DFT results

bare wurtzite ZnO(10-10), N atom (in FN; bonded to F, and to O of the surface) of reacted NF3 (split into FN (on O) and 2 × F (on Zn)), coverage 0.75 per nm² by r²SCAN+rVV10 (remark: other products may be lower) -> N–F bond length 1.43 Å, interatomic distance of the N-O bond (adsorbate to substrate) 1.18 Å, perpendicular height above the outermost heavy atom of the adsorbate-free substrate 1.4 Å